DFT results

compound, space group, functional, θD^el [K]
trigonal ordered Si0.5Sn0.5, "P3m1, No. 156", r²SCAN, 335.8